First-principles data

| Compound | Symmetry | Theory | V/N [Å^3/atom] |
|---|---|---|---|
| CaPd4O8 | R-3m | DFT-PBEsol | 13.9 |
| InSeF | C2/m | rev-vdW-DF2 | 21.5 |